Computed values

amorphous InGaZnO4, Zn atom (neighbours O at 1.89, 1.96 and 2.11 Å; H at 1.59 Å; nearest metal Ga at 2.92 Å; 1.59 Å from the defect) at interstitial H (charge -1; as H on metal; nearest metals Zn at 1.6 Å, In at 1.9 Å, Zn at 2.6 Å, Ga at 3.0 Å and In at 3.3 Å); r2SCAN (remark: such values missed their lab check; a learned potential made the glass; usually not the lowest form at this charge); nuclear quadrupole coupling constant C_Q of ⁶⁷Zn: 25.9 MHz; ηQ: 0.87